Simulation summary

With transition-state theory on RPBE//r²SCAN+rVV10, we obtain for the reaction AsH2C(CH3)3(g) → AsHC(CH3)3* + H* (dissociative adsorption) at the two atoms of one dimer (bare Si and bare Si) on bare Si(001)-2×1 surface (2.36 nm² surface cell) (remark: r2SCAN+rVV10 missed its lab check on barriers) a log10 of the rate constant of crossing the barrier in s⁻¹ (from the adsorbed state, 400 °C) of 9.1, a log10 of the rate constant of crossing the barrier in s⁻¹ (from the adsorbed state, 600 °C) of 10.0, a log10 of the rate constant of crossing the barrier in s⁻¹ (from the adsorbed state, 800 °C) of 10.6 and a log10 of the rate constant of crossing the barrier in s⁻¹ (from the adsorbed state, 1000 °C) of 10.9.

Calculations on the etch step (*O)3Si(OH) + HF(g) + HF(g) → (*O)3SiF + HF(g) + H2O(g) (HF replacing OH, with a second HF as the proton's relay) on hydroxylated α-cristobalite SiO₂(101) with 4.9 single silanols per nm² (1.63 nm² surface cell) with transition-state theory on HSE06-D3(BJ)//r²SCAN+rVV10 (remark: r2SCAN+rVV10 missed its lab check on barriers; the products lie above the transition state) yield a log10 of the rate constant of crossing the barrier in s⁻¹ (from the adsorbed state, 25 °C) of -3.0, a log10 of the rate constant of crossing the barrier in s⁻¹ (from the adsorbed state, 250 °C) of 3.2 and a log10 of the rate constant of crossing the barrier in s⁻¹ (from the adsorbed state, 600 °C) of 6.4.

Calculations on the reaction Al (adatom) + Ge (top layer) → Al (top layer) + Ge (adatom) (an adatom's exchange into the top layer) on clean Si(001)-2×1, with its top layer of Ge (2.36 nm² cell) with transition-state theory on HSE06-D3(BJ)//r²SCAN+rVV10 (remark: not checked against measurements) yield a log10 of the rate constant of crossing the barrier in s⁻¹ (400 °C) of 7.6, a log10 of the rate constant of crossing the barrier in s⁻¹ (600 °C) of 8.8, a log10 of the rate constant of crossing the barrier in s⁻¹ (800 °C) of 9.6 and a log10 of the rate constant of crossing the barrier in s⁻¹ (1000 °C) of 10.1.

Calculations on the reaction Cl* + H* → HCl(g) (recombinative desorption) at two neighbouring rebonded atoms at a step's foot (Si-Cl and Ge-H) on 2×1-reconstructed Si(001) with rebonded SB steps, otherwise Cl-terminated (4.73 nm² surface cell) with transition-state theory on rev-vdW-DF2//r²SCAN+rVV10 (remark: r2SCAN+rVV10 missed its lab check on barriers; the products lie above the transition state; the saddle may be that of another motion) yield a log10 of the rate constant of crossing the barrier in s⁻¹ (400 °C) of -1.3, a log10 of the rate constant of crossing the barrier in s⁻¹ (600 °C) of 2.3, a log10 of the rate constant of crossing the barrier in s⁻¹ (800 °C) of 4.6 and a log10 of the rate constant of crossing the barrier in s⁻¹ (1000 °C) of 6.1.

With transition-state theory on r²SCAN+rVV10, we obtain for the reaction CH3* + H* → CH4(g) (recombinative desorption) at an atom of a step's edge and the lower terrace's nearest (Si-CH3 and C-H) on stepped 4H-SiC(0001̄) surface with bilayer steps, H-terminated except at the reaction site (2.62 nm² surface cell) (remark: this method missed its lab check on barriers; a state with two lone dangling bonds may have a lower, spin-polarized form) a log10 of the rate constant of crossing the barrier in s⁻¹ (1100 °C) of 2.0, a log10 of the rate constant of crossing the barrier in s⁻¹ (1350 °C) of 3.8 and a log10 of the rate constant of crossing the barrier in s⁻¹ (1600 °C) of 5.2.

Calculations on the etch step *MoO2F + *F → MoO2F2(g) (the Mo is an adatom, and takes F from the terrace) on Mo(110) at a terrace loading of 0.9 F/nm² (1.12 nm² surface cell) with transition-state theory on RPBE//r²SCAN+rVV10 (remark: not checked against measurements; the products lie above the transition state) yield a log10 of the rate constant of crossing the barrier in s⁻¹ (25 °C) of 1.9, a log10 of the rate constant of crossing the barrier in s⁻¹ (250 °C) of 6.4 and a log10 of the rate constant of crossing the barrier in s⁻¹ (600 °C) of 8.8.

Calculations on the etch step *AlBr + *Br → AlBr2(g) (the Al is an adatom, and takes Br from the terrace) on RuAl(110) with 1.0 Br per nm² on its terrace (1.00 nm² surface cell) with transition-state theory on r²SCAN+rVV10 (remark: not checked against measurements; a higher saddle may lie on the way; its electronic state is in doubt; r2SCAN+rVV10's magnetism here may be an artefact; the products lie above the transition state) yield a log10 of the rate constant of crossing the barrier in s⁻¹ (25 °C) of 4.0, a log10 of the rate constant of crossing the barrier in s⁻¹ (250 °C) of 7.5 and a log10 of the rate constant of crossing the barrier in s⁻¹ (600 °C) of 9.4.

With transition-state theory on HSE06-D3(BJ)//r²SCAN+rVV10, we obtain for the etch step (*N)ZrF3 + HF(g) → *NH + ZrF4(g) (HF breaking the last Zr-N back bond; once the site has reacted with 2 HF; Zr in place of the reacting Si atom; the site also has a dative bond to *NH2) on β-Si₃N₄(0001) with NH₂ and NH coverages of 6.0 and 6.0 nm⁻² (1.50 nm² surface cell) (remark: r2SCAN+rVV10 missed its lab check on barriers; a lower adsorbed state, with the proton already passed, may exist; the products lie above the transition state) a log10 of the rate constant of crossing the barrier in s⁻¹ (from the adsorbed state, 25 °C) of -5.1, a log10 of the rate constant of crossing the barrier in s⁻¹ (from the adsorbed state, 250 °C) of 2.5 and a log10 of the rate constant of crossing the barrier in s⁻¹ (from the adsorbed state, 600 °C) of 6.5.

With transition-state theory on ωB97M-V//r²SCAN+rVV10, we obtain for the reaction NH2* + H* → NH3(g) (recombinative desorption) at two neighbouring top atoms (B-NH2 and Ga-H) on GaN(0001) with H background coverage around the reaction site (H-covered to 0.75 monolayer, 1.05 nm² periodic surface cell) (remark: r2SCAN+rVV10 missed its lab check on barriers; the products lie above the transition state; the reference surface relaxed to a lower form) a log10 of the rate constant of crossing the barrier in s⁻¹ (700 °C) of 4.2, a log10 of the rate constant of crossing the barrier in s⁻¹ (900 °C) of 5.7 and a log10 of the rate constant of crossing the barrier in s⁻¹ (1100 °C) of 6.7.